Formula	System	Functional	Remark	log₁₀ of the equilibrium fractional surface coverage of the undissociated molecule at 250 °C, reactions excluded
wurtzite CoO(0001) with 5.7 bridging OH per nm² (a model of native cobalt oxide)	bis(cyclopentadienyl)dimethylhafnium adsorbed, 1.40 nm² periodic slab, gas held at 10 Pa	transition-state theory on optB88-vdW//r2SCAN+rVV10	not checked against measurements; this method nearly closes the oxide's gap	-6.1